| Formula | Space group | Case | Functional | Remark | Result |
|---|---|---|---|---|---|
| FePS₃ | - | neutral P monovacancy in a sheet, 30 atoms/cell | DFT-LDA | - | total magnetic moment per cell 3.002 Bohr magnetons; largest on-site spin moment 0.489 Bohr magnetons |
| monoclinic ordered YTa₀.₅Nb₀.₅O₄ | #5 | neutral interstitial Nb, 24 atoms/cell | DFT-LDA | - | total magnetic moment per cell 0.994 Bohr magnetons; largest on-site spin moment 0.200 Bohr magnetons |
| ScCo2 | Fd-3m | neutral H interstitial, 24-atom cell | GGA-PBE | doubtful | total magnetic moment per cell 14.88 Bohr magnetons |
| orthorhombic MnCl₂ | #68 | Cu dopant on a Mn site, 1-in-8 replacement | PBE+D3(BJ) | - | total magnetic moment per cell 4 Bohr magnetons; largest on-site spin moment 4.245 Bohr magnetons |
| monoclinic ordered In₀.₅Ga₀.₅AlO₃ | #8 | Zn dopant on an Al site (site 2 of 2), 1-in-6 replacement | r2SCAN meta-GGA | - | total magnetic moment per cell 1 Bohr magnetons; largest on-site spin moment 0.178 Bohr magnetons |
| Al2PAs | R3m | neutral As vacancy, under +1.2% of biaxial strain in the (0001) plane ({111} on the underlying cubic axes), 28-atom cell | GGA-PBEsol | - | total magnetic moment per cell 1 Bohr magnetons; largest on-site spin moment 0.085 Bohr magnetons |
| monoclinic ordered Mg₀.₂₅Zn₀.₇₅O | #8 | neutral Mg monovacancy (site 1 of 2), 32 atoms/cell | GGA-PBE | doubtful: the moment doesn't fit the electron count, so bands are partly filled on this k-mesh | total magnetic moment per cell 1.754 Bohr magnetons; largest on-site spin moment 0.357 Bohr magnetons |
| 8H-SiC | #186 | P dopant on a C site (site 2 of 4), with 12.5% phosphorus | HSE06 hybrid DFT | doubtful | total magnetic moment per cell 0.040 Bohr magnetons; largest on-site spin moment 0.002 Bohr magnetons |